Formula	Space group	Case	Method	Remark	Result
Ti6AlGa2N3	C2/m	C2/m-ordered, unlike-pair fraction 67%	DFT (PBEsol)	-	density of states within about 0.4 eV of the Fermi level 0.458 states/eV per atom
SrPtGa6	P4/mmm	-	DFT-LDA	-	volume 18.7 Å³/atom
Ni2CuIn2	P-3m1	(0001) in-plane biaxial strain of +1.5%	optB88-vdW	-	density of states within about 0.2 eV of the Fermi level 0.565 states/eV per atom
Li2TeBr6	R-3	-	HSE06+D3(BJ)	doubtful	mean electron effective mass 1.03 m_e
La2Mn3ZnSi4	P-4m2	-	r2SCAN meta-GGA	doubtful: it includes the strain energy of another functional's geometry	formation energy -0.55 eV/atom
Ti2W10Al3Cu	Fmm2	+1.5% biaxial strain in the (001) plane	r2SCAN meta-GGA	-	calculated band gap 0.00 eV
HfSn2PtSe8	P3m1	-	r2SCAN+rVV10	-	mean electron effective mass 0.41 m_e
PuRhGa	P-62m	-	r2SCAN meta-GGA	not the ground state	volume 19.1 Å³/atom
Ba2VInAl2S8	P-42m	on the lattice of Sr2VInAl2S8	PBEsol+DMFT	-	calculated band gap 0.92 eV
Cu2SO3	P21/c	-	DFT (PBEsol)	-	formation energy -0.75 eV/atom
Hf3Zr3PtSb2	P-62m	-	r2SCAN meta-GGA	-	density of states within about 0.2 eV of the Fermi level 0.561 states/eV per atom
Zr5Ni3	P4/mmm	-	DFT (PBEsol)	-	volume 17.4 Å³/atom
CaGa4O7	C2/c	+0.5% uniaxial strain along [010]	EV93	-	mean electron effective mass 0.39 m_e
AuAgSn4	I-4m2	-	r2SCAN meta-GGA	-	formation energy 0.10 eV/atom
V4Os3Co	P4/mmm	-	SevenNet-0 (machine-learned potential)	-	shear modulus (Hill average) 46.84 GPa; Young's modulus (Hill average) 132.8 GPa; elastic constant C11 331.1 GPa; elastic constant C12 248.8 GPa; elastic constant C13 248.8 GPa; elastic constant C33 273.3 GPa
Y3Co7Pt2	R-3m	-	r2SCAN meta-GGA	-	volume 15.5 Å³/atom